Computed values

r2SCAN+rVV10 predicts that Ti<sub>2</sub>TaS<sub>5</sub> (Aem2, No. 39) has a V/N of 18.1 Å3/atom.